Simulation summary

* MnP-type palladium monosilicide (001), film 12.2 angstroms in thickness: MACE-MPA-0 (machine-learned potential) surface energy γ 1.5 J m⁻²
* HgIrO3 (space group Cmcm): r²SCAN (remark: doubtful) DOS near E_F (about ±0.4 eV) 0.597 states/eV per atom